DFT results

- AlRu4Zr3 in Pmmm: r2SCAN atomic volume 16.4 A^3/atom
- Cu2NbPd4 in P1: r2SCAN atomic volume 14.3 A^3/atom